DFT results

Crystal, Space group, Case, Functional, Remark, Highest optical phonon frequency at Γ [1/cm]
Cd2Mg4S3Se3, P3m1, -, PET-MAD-S 1.6 (machine-learned potential), without LO-TO splitting, 380
Ge2Si4W3, C222, -, SevenNet-l3i5 (machine-learned potential), without LO-TO splitting, 380
HfLaRh2, P4/mmm, -, DFT (PBEsol), without LO-TO splitting, 169
ordered Ba0.8Ca0.2Se, R-3m, +3.38% shear deformation between [0001] and [1-100], DFT (PBEsol), without LO-TO splitting, 216
BrClPb3S2, Cm, -, PET-OMat-S (machine-learned potential), without LO-TO splitting, 225
S3Se3Sn2Zr, P3m1, -, rVV10, without LO-TO splitting, 306
FeKO6Sc2, R-3, -, DFT (PBEsol), without LO-TO splitting, 730
AsGaSr, P3m1, -, PET-OMAD-S (machine-learned potential), without LO-TO splitting, 196
Al3AsIn3Sb5, P3m1, -, PET-OMAD-S (machine-learned potential), without LO-TO splitting, 333
Cd3Hg3SeTe5, Pmm2, -, Stillinger-Weber (force field), without LO-TO splitting, 225
Ba2HfO4, Pbam, -, HSE12, without LO-TO splitting, 638
CdIr2Nb, P4/mmm, -, SevenNet-0 (machine-learned potential), without LO-TO splitting, 194